DFT results

Q: What does r2SCAN+rVV10 give for TlNa4Se in Cmcm (ISPIN = 1)?
A: The E_f is -0.66 eV atom⁻¹.

Q: What does r2SCAN give for ZnCdSi2As4 in I-4?
A: The ε∞ is 11.24.